At the HSE level, the Ge_Al–Ge_Al complex in wurtzite aluminum nitride (charge +1, spin 1/2, about Cs symmetry, nucleus: N with 3 Al at 1.90 to 1.91 Å and 1 Ge at 1.94 Å, 1.94 Å from the atom with the most spin, mean of 2 alike) (remark: this charge is never the stable one) shows a p contribution to the site's PAW-sphere spin magnetisation of 0.036 electrons. At the HSE level, the N_O–Ca_Hf complex in monoclinic hafnia (P2₁/c) (charge +1, spin 1, on the O site with 3 Hf at a mean 2.08 Å, about C1 symmetry, nucleus: O with 4 Hf at 2.13 to 2.28 Å, 2.54 Å from the atom with the most spin) shows a p contribution to the site's PAW-sphere spin magnetisation of 0.014 electrons. At the HSE level, the V_O–Ge_Zr complex in m-zirconium dioxide (charge -1, spin 1/2, on the O site with 3 Zr at a mean 2.09 Å, about C1 symmetry, nucleus: O with 3 Zr at 2.06 to 2.16 Å, 2.76 Å from the atom with the most spin) shows a p contribution to the site's PAW-sphere spin magnetisation of 0.005 electrons. According to HSE, the V_Zn–S_O complex in wurtzite zinc(II) oxide (charge +1, spin 1/2, about C1 symmetry, nucleus: O with 1 S at 1.63 Å and 2 Zn at 2.09 to 2.14 Å, 1.63 Å from the atom with the most spin) has a p contribution to the site's PAW-sphere spin magnetisation of 0.071 electrons. At the HSE level, B on Si's site next to Ti on Si's site in β-Si3N4 (P63/m) (charge 0, spin 1/2, about Cs symmetry, nucleus: N with 3 Si at 1.74 to 1.75 Å, 2.82 Å from the atom with the most spin, mean of 2 alike) shows a p contribution to the site's PAW-sphere spin magnetisation of 0.060 electrons. At the HSE level, the N_O–Ca_Y complex in cubic yttria (charge +1, spin 1/2, on the Y site with 6 O at a mean 2.28 Å, about C1 symmetry, nucleus: O with 1 N at 1.39 Å, 1 Ca at 2.32 Å and 2 Y at 2.44 to 2.52 Å, 1.39 Å from the atom with the most spin) shows a p contribution to the site's PAW-sphere spin magnetisation of 0.163 electrons. At the HSE level, the Hᵢ–Ga_Hf complex in ordered Hf₀.₅Zr₀.₅O₂ (Pc) (polar orthorhombic phase, Hf and Zr in alternate (001) planes, charge +1, spin 1/2, about C1 symmetry, nucleus: O with 2 Hf at 2.10 to 2.18 Å, 1 Zr at 2.25 Å and 1 O at 2.27 Å, 2.27 Å from the atom with the most spin) (remark: a lower, rearranged state exists) shows a p contribution to the site's PAW-sphere spin magnetisation of 0.327 electrons. According to HSE, Mg on Si's site next to interstitial K in α-quartz SiO2 (P3221) (charge 0, spin 1/2, about C1 symmetry, nucleus: O with 2 Si at 1.64 to 1.66 Å and 1 K at 2.77 Å, 5.01 Å from the atom with the most spin) (remark: HSE06, which gave the structure, may spread the hole too far) has a p contribution to the site's PAW-sphere spin magnetisation of 0.008 electrons. At the HSE level, La on Zr's site in ZrSiO4 (I41/amd) (charge +1, spin 1, about C1 symmetry, nucleus: O with 1 Si at 1.68 Å, 1 Zr at 2.23 Å and 1 La at 2.60 Å, 5.15 Å from the atom with the most spin) (remark: the defect's images may have set the spin's place) shows a p contribution to the site's PAW-sphere spin magnetisation of 0.444 electrons. According to HSE, the Si_Ge–Al_Ge complex in hexagonal germania (charge 0, spin 1/2, about C1 symmetry, nucleus: O with 1 Si at 1.60 Å and 1 Al at 1.70 Å, 2.72 Å from the atom with the most spin) (remark: HSE06, which gave the structure, may spread the hole too far) has a p contribution to the site's PAW-sphere spin magnetisation of 0.034 electrons. At the HSE level, the Be_Ga–Be_Ga complex in wurtzite gallium(III) nitride (charge -1, spin 1/2, about Cs symmetry, nucleus: N with 4 Ga at 1.94 to 1.96 Å, 3.0 Å from the atom with the most spin, mean of 2 alike) shows a p contribution to the site's PAW-sphere spin magnetisation of 0.022 electrons. According to HSE, the N_O–Ge_La complex in hexagonal lanthana (P-3m1) (charge +3, spin 1/2, on the O site with 4 La at a mean 2.39 Å, about C1 symmetry, nucleus: O with 1 N at 1.35 Å and 5 La at 2.76 to 3.17 Å, 1.35 Å from the atom with the most spin) has a p contribution to the site's PAW-sphere spin magnetisation of 0.239 electrons. According to HSE, the Oᵢ–Zr_Ga complex in beta-gallium(III) oxide (C2/m) (charge 0, spin 1/2, on the Ga site with 6 O at a mean 2.00 Å, about C1 symmetry, nucleus: O with 3 Ga at 1.81 to 1.97 Å, 4.41 Å from the atom with the most spin) (remark: this charge is never the stable one) has a p contribution to the site's PAW-sphere spin magnetisation of 0.020 electrons. According to HSE, the Si_Al–N_O complex in corundum (aluminum oxide) (charge +1, spin 1/2, about C1 symmetry, nucleus: O with 4 Al at 1.85 to 2.03 Å, 2.72 Å from the atom with the most spin) has a p contribution to the site's PAW-sphere spin magnetisation of 0.030 electrons. At the HSE level, C on N's site next to O on N's site in Si2N2O (Cmc21) (charge +1, spin 1/2, about C1 symmetry, nucleus: O with 2 Si at 1.62 Å, 2.82 Å from the atom with the most spin) shows a p contribution to the site's PAW-sphere spin magnetisation of 0.015 electrons. At the HSE level, Rh_Ti in antiferrodistortive STO (charge +1, spin 1, about C1 symmetry, nucleus: O with 1 Rh at 1.95 Å, 1 Ti at 2.02 Å and 3 Sr at 2.69 to 2.77 Å, 1.95 Å from the atom with the most spin, mean of 2 alike) (remark: some of the distortion may be the host's own) shows a p contribution to the site's PAW-sphere spin magnetisation of 0.035 electrons. At the HSE level, the Ti_Si–Be_Si complex in 4H-silicon carbide (4H polytype, charge -1, spin 1/2, on the hexagonal site of Si and the quasi-cubic site of Si, about C1 symmetry, nucleus: Be with 3 C at 1.82 to 1.84 Å, part of the defect, 2.25 Å from the atom with the most spin) shows a p contribution to the site's PAW-sphere spin magnetisation of 0.021 electrons. According to HSE, O on N's site next to a vacancy of B in BN (F-43m) (charge -1, spin 1/2, about Cs symmetry, nucleus: N with 3 B at 1.47 to 1.49 Å, 2.74 Å from the atom with the most spin, mean of 2 alike) has a p contribution to the site's PAW-sphere spin magnetisation of 0.068 electrons. At the HSE level, the Hᵢ–La_Hf complex in hafnon (hafnium orthosilicate) (charge +2, spin 1, about C1 symmetry, nucleus: O with 1 Si at 1.66 Å and 2 Hf at 2.19 to 2.29 Å, 2.25 Å from the atom with the most spin) (remark: the defect's images may have set the spin's place) shows a p contribution to the site's PAW-sphere spin magnetisation of 0.297 electrons. At the HSE level, Cr_Mg in cubic MgO (magnesia) (Fm-3m) (charge +2, spin 1, about C2h symmetry, nucleus: O with 1 Cr at 1.92 Å and 5 Mg at 2.14 to 2.35 Å, 1.92 Å from the atom with the most spin, mean of 4 alike) shows a p contribution to the site's PAW-sphere spin magnetisation of -0.017 electrons. According to HSE, the Zn_In–Si_In complex in bixbyite indium(III) oxide (charge +1, spin 1/2, on the In site with 6 O at a mean 2.19 Å and the In site with 6 O at a mean 2.19 Å, about C1 symmetry, nucleus: O with 1 Si at 1.65 Å and 1 In at 2.33 Å, 2.23 Å from the atom with the most spin) (remark: a lower, rearranged state exists) has a p contribution to the site's PAW-sphere spin magnetisation of 0.357 electrons.